{"compound": "Al2P2Sr", "space_group": "P63/mmc", "method": "MGGAC", "hole effective mass (harmonic mean over directions) [m_e]": 0.274}
{"compound": "Ga5NP4", "space_group": "Imm2", "method": "DFT (LDA)", "remark": "doubtful: the gap is so narrow that the bands may be inverted", "hole effective mass (harmonic mean over directions) [m_e]": 0.327}
{"compound": "AgSSeY", "space_group": "P21", "system": "at 2 GPa", "method": "DFT-r2SCAN", "hole effective mass (harmonic mean over directions) [m_e]": 0.540}
{"compound": "O11Sc2Si4", "space_group": "P-1", "system": "+0.8% uniaxial strain along [100]", "method": "r2SCAN+rVV10", "remark": "doubtful", "hole effective mass (harmonic mean over directions) [m_e]": 5.655}
{"compound": "O8S2ScTl", "space_group": "P-3m1", "method": "DFT-r2SCAN", "remark": "doubtful", "hole effective mass (harmonic mean over directions) [m_e]": 3.072}
{"compound": "InScSe6Zn3", "space_group": "R3", "method": "DFT-r2SCAN", "hole effective mass (harmonic mean over directions) [m_e]": 0.701}
{"compound": "ordered InSe0.25S0.75", "space_group": "Cm", "method": "r2SCAN+D3(BJ)", "hole effective mass (harmonic mean over directions) [m_e]": 0.283}
{"compound": "Cd2PbSSe2", "space_group": "Imm2", "method": "BEEF-vdW", "remark": "doubtful", "hole effective mass (harmonic mean over directions) [m_e]": 1.341}
{"compound": "OSiSr3", "space_group": "Pnma", "method": "DFT-PBEsol", "remark": "doubtful: the gap is so narrow that the bands may be inverted", "hole effective mass (harmonic mean over directions) [m_e]": 0.149}
{"compound": "AlAs3BGa", "space_group": "Cm", "method": "DFT-r2SCAN", "hole effective mass (harmonic mean over directions) [m_e]": 0.194, "modulus of rigidity (Hill average) [GPa]": 60.64, "E_Hill [GPa]": 148.0, "isotropic Poisson ratio (VRH)": 0.220, "HV (empirical estimate) [GPa]": 9.157}
{"compound": "AsS", "space_group": "C2/c", "system": "at 3 GPa", "method": "DFT-r2SCAN", "hole effective mass (harmonic mean over directions) [m_e]": 0.596}
{"compound": "PbHfN2", "space_group": "P4/nmm", "system": "on the lattice of BaHfN2", "method": "HLE17", "hole effective mass (harmonic mean over directions) [m_e]": 0.456}
{"compound": "C14H8S6", "space_group": "P21/c", "system": "at 4 GPa", "method": "mBEEF", "hole effective mass (harmonic mean over directions) [m_e]": 1.830}
{"compound": "Cd2MgN4W", "space_group": "I-42m", "method": "MS-B86bl", "hole effective mass (harmonic mean over directions) [m_e]": 2.294}
{"compound": "At2Sn", "space_group": "P63mc", "method": "r2SCAN+rVV10", "hole effective mass (harmonic mean over directions) [m_e]": 0.470}
{"compound": "Sr2BiAsO2Te3", "space_group": "Cm", "system": "on the lattice of Sr2BiSbO2Te3", "method": "DFT-PBEsol", "hole effective mass (harmonic mean over directions) [m_e]": 0.244}
{"compound": "BeCuGaTe3", "space_group": "Cc", "method": "TPSS", "hole effective mass (harmonic mean over directions) [m_e]": 0.246}
{"compound": "GaO3Si", "space_group": "P-31m", "system": "+0.75% shear strain between [1-100] and [0001]", "method": "LAK", "remark": "doubtful: the cell may not be fully relaxed", "hole effective mass (harmonic mean over directions) [m_e]": 0.616, "strain energy per atom [meV/atom]": 0.040, "shear stress component [GPa]": 0.014}
{"compound": "In7GaSe4S4", "space_group": "P3m1", "system": "at 0.5 GPa", "method": "SCAN+rVV10", "hole effective mass (harmonic mean over directions) [m_e]": 0.321}
{"compound": "ordered SrCd0.5Zn0.5OS", "space_group": "P3m1", "method": "vdW-DF-cx", "hole effective mass (harmonic mean over directions) [m_e]": 0.556}
{"compound": "HgS4SnZn2", "space_group": "I-42m", "system": "-3% biaxial strain in the (001) plane", "method": "DFT-PBEsol", "hole effective mass (harmonic mean over directions) [m_e]": 1.211, "strain energy per atom [meV/atom]": 7.220, "mean biaxial stress (tension positive) [GPa]": -1.623}
{"compound": "AgCl6Cs2Ir", "space_group": "Fm-3m", "method": "DFT-PBEsol", "hole effective mass (harmonic mean over directions) [m_e]": 2.300}
{"compound": "C16H12O2S9", "space_group": "P-1", "method": "DFT (LDA)", "hole effective mass (harmonic mean over directions) [m_e]": 3.517}
{"compound": "BeNaSb", "space_group": "P4/nmm", "system": "on the lattice of NaBeAs", "method": "DFT-r2SCAN", "hole effective mass (harmonic mean over directions) [m_e]": 0.214}